Simulation summary

Task: estimate the DFT-PBEsol result for the (331) surface plane of NiGaAl (F-43m, No. 216) (nonmagnetic calculation).
Answer: surface energy σ 1.57 J/m^2

Task: estimate the DFT-r2SCAN result for the (3-2-12) surface of Mn4Co3 (R-3).
Answer: r²SCAN ΔE_ads(F) -1.427 eV

Task: estimate the DFT-r2SCAN result for the (20-1) surface plane of In5Se (C2/m, No. 12).
Answer: surface energy σ 0.31 J/m^2

Q: What does r2SCAN+rVV10 give for FeIn24As7Te24 (Cm, No. 8)?
A: The atomic volume is 33.4 Å³ per atom.

Q: What does DFT-r2SCAN give for anti-Th3P4-type Nd4Bi3?
A: The mass per unit volume is 8.78 g/cc, the ΔE vs. competing phases is 30 meV/atom and the DOS at the Fermi level is 0.70 per eV per atom.

Q: What does DFT-r2SCAN give for Ni3CdN (Pm-3m, No. 221)?
A: The mass per unit volume is 9.04 g/cc, the ΔE vs. competing phases is -88 meV/atom, the cohesion energy is 4.06 eV/atom and the DOS at the Fermi level is 0.50 per eV per atom.

Task: estimate the DFT-r2SCAN result for YZn8Ti7F48 (R-3, No. 148).
Answer: G-modulus 27 GPa and Young's modulus (Y) 56 GPa

Q: What does DFT-r2SCAN give for HoCuS2 (Pnma, No. 62) (remark: 4f moments left out)?
A: The net spin moment is 0.00 Bohr magnetons per atom.

Task: estimate the DFT-HSE06 result for Sr2BeN2 (C2/m, No. 12).
Answer: net spin moment 0.00 Bohr magnetons per atom

Q: What does DFT-r2SCAN give for the (110) surface of spinel Cu2GeO4 (I41/amd)?
A: The surface energy σ is 1.21 J/m^2.

Task: estimate the r2SCAN+U, with faces that a learned potential relaxed and DFT didn't result for Cr5O12 (Pbcn, No. 60).
Answer: 5 nm particle formation energy from slabs optimized with a machine learning potential rather than DFT -1.746 eV/atom

Q: What does HSE06, as a correction to r2SCAN+rVV10 give for the (0001) surface of In2S3 (R-3c)?
A: The HSE06 depth of the valence band maximum below the vacuum level is 7.33 eV and the E_vac − E_C (HSE06) is 5.85 eV.